DFT results

[DFT-r2SCAN] YbIrIn₅ in P4/mmm: bare Drude plasma energy = 4.45 eV, smallest principal value of unscreened ħω_p = 4.09 eV, lowest plasmon energy = 12.39 eV, localised surface plasmon Q factor (−ε1/ε2) for 633 nm light = 0.25, solar absorptance αs (opaque) = 38 %, visible light transmittance of a 10 nm film = 21 %
[DFT-r2SCAN] Co₃B (tricobalt boride) in Pnma: R at λ = 450 nm = 58 %, R at λ = 550 nm = 59 %, R at λ = 633 nm = 62 %, R at λ = 650 nm = 62 %